antiparallel bilayer of H-WTe2 on H-MoTe2 sliding from AbA BaB to AbA CbC stacking, stacking listed bottom to top, anions in uppercase, layers strained to a common in-plane lattice constant by rev-vdW-DF2 (remark: not checked against measurements) => lattice const. 3.527 angstrom, change in the electrostatic potential jump, upper minus lower vacuum -2.4 mV, switchable 2D polarization (half the absolute change in out-of-plane dipole moment per unit area) 0.011 pC/m
non-crystalline SiCN hydrogenated to 21 at.% H (cell formula Si$_{46}$N$_{32}$C$_{26}$H$_{28}$), reaction Si-C + HF → Si-F + H-C of one molecule with one Si-C bond, attack at Si in 4-fold C coordination, breaking a typical 1.88 Å bond to C, which has 1 H and 3 Si nearest neighbors and bond angles of 92°, 113° and 137° with that bond by transition-state theory on r2SCAN+rVV10 (remark: not checked against measurements; the glass is a bond-switching model; the highest of 2 saddles; no tunnelling or back reaction) => log10 prefactor (s⁻¹, incl. ZPE term, 25 °C) 13.3, log10 prefactor (s⁻¹, incl. ZPE term, 400 °C) 12.8, log10 prefactor (s⁻¹, incl. ZPE term, 900 °C) 12.6
a-InZnO (In:Zn = 1:1), O atom (bonded to 1 In and 3 Zn; 2.42 Å from the defect) at interstitial H (charge +1; as a hydroxyl; nearest metals Zn at 2.3 Å, Zn at 2.5 Å, In at 2.6 Å, Zn at 2.9 Å and In at 2.9 Å) by LAK on r2SCAN geometries (remark: such values missed their lab check; a learned potential made the glass) => ¹⁷O quadrupole coupling constant (C_Q) 1.15 MHz
baddeleyite-type HfO$_{2}$, Zr substitutional on Hf, charge -1, spin 1/2, about C1 symmetry, nucleus: Hf with 7 O at 2.03 to 2.24 Å, 3.34 Å from the atom with the most spin by HSE => spin-up minus spin-down electron count in the atom's Voronoi cell 0.048 electrons, PAW-sphere p spin population of the atom 0.001 electrons, atomic d spin population ρ$_{d}$ (PAW sphere) 0.040 electrons
Al (Fm$\bar{3}$m, #225), Cu-Ti complex formed by replacing two Al atoms with one Cu and one Ti, supercell of 108 sites, pair distance 4.03 Å, ideal sites 3.99 Å apart, 4 shared host neighbours by r²SCAN => d$_{min}$(Ti-Al) 2.80 angstrom, off-centre shift of titanium relative to its lattice site 0.00 angstrom
gaseous Cr(PF3), name: (trifluorophosphine)chromium by ωB97M-V//ωB97X-D3(BJ) => Cr 4s weight in the excess-electron MO of the relaxed anion 83 %, P 3p weight in the excess-electron MO of the relaxed anion 6 %, weight of the relaxed anion's excess-electron orbital outside the span of the occupied free-atom shells 6 %, excess-electron orbital RMS radius (optimised anion) 2.6 angstrom
oxidative addition reaction Ni(CO)$_{3}$ + NH$_{3}$ → NiH(NH$_{2}$)(CO)$_{3}$ in the gas phase by CCSD(T)//ωB97X-D3(BJ) (remark: the same calculation in ωB97M-V missed its lab check on transition metals' reaction enthalpies; a large T1 diagnostic; a species has a lower, rearranged form) => heat of reaction ΔH at 298 K 127.6 kJ/mol
2×1-reconstructed Si$_{0.5}$Ge$_{0.5}$(100) surface, one Cl per dimer atom, etch step (*Si)2(*SiCl)GeCl + Cl(g) → Ge-Cl-Si, with the radical bridging the two atoms whose bond has parted (Cl• breaking the Ge-Si dimer bond, from the Ge side), initial bond lengths at one Ge site: Ge–Cl 2.16 Å, Ge–Si 2.40, 2.41, 2.46 Å, cell area 1.22 nm² by r2SCAN+rVV10 (remark: one random arrangement of the alloy; without the halogen atom's spin-orbit coupling) => zero-point vibrational energy correction to the adsorption energy before reaction 0.01 eV
H-covered GaN(0001)-(2×2) surface with N adatoms, reaction CH3(g) + H* → CH4(g) (abstraction by a radical) at a surface N adatom, 1.05 nm² supercell by r2SCAN+rVV10 (remark: this method missed its lab check on barriers; a higher saddle may lie on the way; the barrier may be largely the molecule's release from another site) => energy of the transition state above the separated reactants 0.36 eV, ΔE‡_rev (adsorbed products) 0.28 eV
an O vacancy near the interface of amorphous ZrO2 on amorphous Al2O3, 3.1 Å into the amorphous Al2O3 from interface 2, at a site bonded to 3 Al by r²SCAN (remark: one site in one model; the defect moves or rebonds away from this site; not converged with the cell's size; a lower structure may be missing; the same calculation in HSE06 missed its lab check) => E(+2/0) − E$_{V}$, with E$_{V}$ of amorphous ZrO$_{2}$ 3.54 eV
amorphous InGaZnO$_{4}$ with a low mass density of 5.24 g cm⁻³, Ga atom (bonded to 4 O; 3.77 Å from the defect) at an O vacancy holding one H (charge -1; as H on metal; the missing O was bonded to 1 In, 1 Ga and 1 Zn; nearest metals Zn at 1.6 Å, Ga at 2.1 Å, In at 2.7 Å, In at 3.6 Å and In at 3.7 Å) by LAK on r2SCAN geometries (remark: such values missed their lab check; a learned potential made the glass; metals trap two of the electrons, and in HSE06 such forms are almost never as stable as charge +1; includes a lasting rearrangement of the glass) => ⁷¹Ga C_Q -14.8 MHz
ordered Hf$_{0.5}$Zr$_{0.5}$O$_{2}$ (P$\bar{1}$, #2), N substitutional on O, ordered alloy, 2i site coordinated by 1 Hf, 2 Zr and 1 O (mean distance 2.20 Å), elemental reservoirs by HSE (remark: not checked against measurements) => defect formation energy with E$_{F}$ halfway between the VBM and CBM 4.94 eV, ground-state defect charge for E$_{F}$ − E$_{V}$ = E$_{g}$/2 -1 e, defect formation energy at the valence band maximum (q = +4) -1.05 eV, defect formation energy at the valence band maximum (q = +2) 1.82 eV, defect formation energy at the valence band maximum (q = +1) 3.65 eV, defect formation energy at the valence band maximum (q = 0) 5.59 eV
gaseous VI, name: vanadium monoiodide by B2GP-PLYP-D3(BJ)//ωB97X-D3(BJ) (remark: not checked against measurements; probably a little low, as the bonds to iodine come out too short) => electron affinity (vertical) 1.15 eV
reaction [MoO$_{2}$(OH)$_{2}$(H$_{2}$O)] + C$_{4}$H$_{6}$O$_{6}$ ⇌ [MoO$_{2}$(C$_{4}$H$_{5}$O$_{6}$)(OH)(H$_{2}$O)] + H$_{2}$O in aqueous solution, ligand, in any protonation state: L-tartrate by ωB97M-V/SMD//B3LYP-D4 with 12 explicit outer waters (remark: not checked against measurements, and ωB97M-V/SMD's mean absolute error on binding constants is 1.8 log units) => log_10 K (25 °C) 7.4, standard Gibbs free energy of reaction at 25 °C -42.3 kJ/mol
amorphous In-Ga-Zn oxide (In:Ga:Zn = 3:1:2), O atom (bonded to 3 In and 1 Zn; 3.29 Å from the defect) at interstitial H (charge +1; as a hydroxyl; nearest metals Zn at 2.4 Å, In at 2.7 Å, In at 2.7 Å, In at 2.7 Å and Ga at 3.4 Å) by r²SCAN (remark: not checked against measurements; a learned potential made the glass; without the cell's charged background, about 0.2 eV higher per unit of positive charge; with the core hole its sign may differ) => initial-state contribution to the O 1s binding energy shift from the average over O atoms in the defect-free film 0.36 eV, initial-state ΔBE(O 1s) vs. the same atom without the defect 0.24 eV
hydrogen-covered 2×1 silicon (001) surface, band of the Si-H stretch of SiH bonded to three Si (one mode per cell) at the reacting site after the step BH3(g) + H* → BH2* + H2(g) (at a surface Ge atom next to Si), 2.4 nm² surface cell by rev-vdW-DF2 (remark: the product may have lower forms) => average length of the stretching bonds 1.499 angstrom
bare RuAl(110), surface Ru atom (bonded to 6 Al and 4 Ru, and to C of the adsorbate; 0.1 Å above the adsorbate-free surface's top heavy atom; one of 2 alike) beside intact adsorbed CH2, coverage 1.00 per nm² by RPBE ΔSCF on r2SCAN+rVV10 geometries (remark: its lab check passed, but had no case like this) => ΔE$_{B}$(Ru 3d5/2) relative to the substrate line 0.27 eV
unsupported ultrathin film of rutile-phase GeO$_{2}$ (P42/mnm) consisting of 6 cation planes parallel to (101), 2×1 supercell, 2 H$_{2}$O adsorbed on each surface per 46 Å² cell by r2SCAN+rVV10 (remark: not checked against measurements) => tensile surface stress along the 8.81 Å in-plane lattice vector (compression negative) 1.25 N/m, surface stress component perpendicular to the 8.81 Å axis (positive in tension) 1.57 N/m, magnitude of the shear component of the surface stress along the 8.81 Å axis 0.01 N/m
CH$_{3}$O_ads → CH$_{3}$_ads + O_ads on silicon-terminated NiSi$_{2}$(111) by rev-vdW-DF2 => length of the breaking C-O bond in the transition state 2.13 angstrom, imaginary frequency of the transition state (magnitude, rigid slab) 514 1/cm, net atomic Bader charges summed over the adsorbate in the transition state -1.15 e, zero-point vibrational energy correction to the forward reaction barrier -0.12 eV
single Ni adatom at an A step (with a square microfacet) of Co(0001) by transition-state theory on RPBE (remark: the same calculation in r2SCAN+rVV10 missed its lab check on barriers) => hop frequency per pathway for crossing the descending step at 25 °C 110 s⁻¹, hop frequency per pathway for crossing the descending step at 100 °C 14000 s⁻¹, hop frequency per pathway for crossing the descending step at 250 °C 3.4e+06 s⁻¹, hop frequency per pathway for crossing the descending step at 400 °C 7.1e+07 s⁻¹
bilayer PtS$_{2}$ (antiparallel, AbC AcB stacking), P = 8 GPa along the layer normal, ABC notation starting at the bottom, uppercase for anion sites by r2SCAN+rVV10 (remark: not checked against measurements) => vacuum-aligned VBM (upper-side vacuum as zero, at 0.20 of the Γ-to-K path) -5.698 eV, layer 1 contribution to the VBM (layers counted from the bottom) 56 %, layer 2 contribution to the VBM (layers counted from the bottom) 44 %, CBM energy vs. the upper vacuum level (at 0.50 of Γ→M) -4.682 eV, layer-projected weight of the conduction band minimum (CBM) on layer 1 from the bottom 40 %, layer-projected weight of the conduction band minimum (CBM) on layer 2 from the bottom 60 %
IrAl (Pm$\bar{3}$m, #221), suspended (100)-oriented film, 3.14 nm in thickness,, 21 atomic layers thick, Al-terminated top and bottom, current in the [011] direction at 300 K by PBEsol on rescaled r2SCAN geometries (remark: not checked against measurements) => ballistic conductance per unit width for a Fermi level shift of -0.2 eV 12.6 G₀/nm, ballistic conductance per unit width for a Fermi level shift of -0.1 eV 13.8 G₀/nm, ballistic conductance per unit width for a Fermi level shift of +0.1 eV 17.2 G₀/nm, ballistic conductance per unit width for a Fermi level shift of +0.2 eV 20.9 G₀/nm
the gas-phase dissociative electron attachment e⁻ + SO(OH) → S(OH)⁻ + O by CCSD(T)//ωB97X-D3(BJ) (remark: not checked against measurements) => thermochemical onset at 0 K 3.27 eV
interstitial F at the coincidence interface of tetragonal MoSi2(110) with Ti(0001), one solute atom per 0.71 nm², matched at 4:9 surface cells, rotated by 0.1°, Ti strained by 2.8% and 2.5% by r²SCAN (remark: not checked against measurements; an idealized interface, with no sites tried inside the Ti; the conductor would break within itself first) => free-surface segregation energy from an interstitial site in bulk MoSi2 (negative if bound) (solute on the Ti fracture surface) -8.21 eV
Ca-doped polar orthorhombic Hf$_{0.5}$Zr$_{0.5}$O$_{2}$ (Pca2₁) with Ca on 3.12% of cation sites and charge-compensating vacancies on 1.56% of O sites, ε$_{xx}$ = ε$_{yy}$ = +2% referred to the polar phase's (111) plane, this phase's own lowest-energy orientation, one SQS realization, Zr$_{16}$Hf$_{15}$CaO$_{63}$ by r2SCAN+rVV10 => effective number of nearest neighbors of Ca 6.0, mean bond distance of Ca to its bonded neighbours 2.318 angstrom, effective number of nearest neighbors of Hf 6.6, mean bond distance of Hf to its bonded neighbours 2.138 angstrom, effective number of nearest neighbors of Zr 6.5, mean bond distance of Zr to its bonded neighbours 2.151 angstrom
Nb$_{5}$Sb$_{4}$ (I4/m, #87), geometry optimized at the r²SCAN level by r2SCAN + Boltzmann transport with a constant mean free path (remark: not checked against measurements) => Δρ$_{⊥}$/ρ$_{0}$ (orbital, averaged over three axes, Bλ = 100 T·nm) 3.6 %, Δρ$_{⊥}$/ρ$_{0}$ (orbital, averaged over three axes, Bλ = 1000 T·nm) 93 %, longitudinal Lorentz-force magnetoresistance Δρ/ρ$_{0}$ (three-axis mean, B × mean free path = 100 T nm) 3.0 %, longitudinal Lorentz-force magnetoresistance Δρ/ρ$_{0}$ (three-axis mean, B × mean free path = 1000 T nm) 59 %
B-doped wurtzite GaN with B on 8.33% of cation sites, (0001) film, equibiaxial strain -3%, one SQS realization (Ga$_{44}$B$_{4}$N$_{48}$), single polarization domain by r2SCAN+rVV10 (remark: not checked against measurements; functionals disagree widely) => piezoelectric coefficient e$_{33}$ 0.06 C/m²
pair of neutral Be and Si atoms in vacuum, head-on approach along the lowest potential curve found, at the stated c.m. energy by scalar-relativistic LDA (remark: not checked against measurements) => minimum internuclear distance at a collision energy of 1 eV 1.539 angstrom, minimum internuclear distance at a collision energy of 3 eV 1.437 angstrom, minimum internuclear distance at a collision energy of 10 eV 1.204 angstrom, minimum internuclear distance at a collision energy of 30 eV 0.896 angstrom, minimum internuclear distance at a collision energy of 100 eV 0.617 angstrom, minimum internuclear distance at a collision energy of 300 eV 0.422 angstrom
α-PbO2-type TiO2 with 1 Y for Ti and 1 P for Ti in 8 formula units, lowest arrangement found, stress-free, space group C2 by HSE06 on r2SCAN+rVV10 geometries (remark: not checked against measurements; the α-PbO2-type cell is partly reconstructed; the α-PbO2-type cell's phonons weren't tested) => computed E$_{gap}$ 4.73 eV
shorted BaTiO$_{3}$ FeCAP (P4mm phase, (001) orientation) with RuO$_{2}$-terminated SrRuO$_{3}$(001) on both sides, 17 cation planes thick, ending in BaO, cubic perovskite SrRuO3 strained to fit the film, abrupt single-domain model, with Pb in place of all the outermost cations at its top interface, polarized toward the top interface, planes counted from the interface that the polarization points away from by r2SCAN+rVV10 (remark: not checked against measurements) => layer-resolved out-of-plane cation–anion polar shift (cation layer 7) 0.07 angstrom, layer-resolved out-of-plane cation–anion polar shift (cation layer 8) 0.09 angstrom, layer-resolved out-of-plane cation–anion polar shift (cation layer 9) 0.07 angstrom, layer-resolved out-of-plane cation–anion polar shift (cation layer 10) 0.09 angstrom, layer-resolved out-of-plane cation–anion polar shift (cation layer 11) 0.07 angstrom, layer-resolved out-of-plane cation–anion polar shift (cation layer 12) 0.09 angstrom
clean (110) facet of W, reaction HfCp(NMe2)3 → Hf(C5H5)(NMe2)2* + NMe2* (HfCp(NMe2)3 = (cyclopentadienyl)tris(dimethylamido)hafnium) at a full inhibitor layer of HCOOH (bound by HCOOH → CHO2* + ½ H2; 7.4 per nm²), surface cell area 1.48 nm², p = 10 Pa by transition-state theory on r2SCAN+rVV10 (remark: not checked against measurements; from a constrained structure, not a true saddle; the final products' energy is unknown; the inhibitors move aside, over an unknown barrier; with estimated vibrations) => log10 of the net turnover frequency in s⁻¹ at 150 °C, neglecting competing reactions -52.1, log10 of the net turnover frequency in s⁻¹ at 250 °C, neglecting competing reactions -43.5, log10 of the net turnover frequency in s⁻¹ at 350 °C, neglecting competing reactions -37.6
reaction Ir(acac)* → Ir* + acac* on Si-terminated IrSi(011) (axes b < a < c), acac: acetylacetonate by harmonic transition-state theory on RPBE//rev-vdW-DF2 (remark: the barrier may be too low, as DFT didn't follow the whole path) => log10(k$_{1}$/s⁻¹), forward step, T = 200 °C 4.5, log10(k$_{1}$/s⁻¹), forward step, T = 300 °C 6.0, log10(k$_{1}$/s⁻¹), forward step, T = 400 °C 7.0, log10 of the reverse rate constant in s⁻¹ at 300 °C, per site at unit coverages 12.2